Simulation summary

[RPBE//rev-vdW-DF2] reaction Cu(hfac)(vtms)* + O* → Cu(vtms)* + CF3C(O)2CHC(CF3)O* on Cu(111), hfac: hexafluoroacetylacetonate, vtms: vinyltrimethylsilane, SiC5H12 (remark: only an estimate, as no saddle converged): activation energy relative to the separately adsorbed reactants = 1.20 eV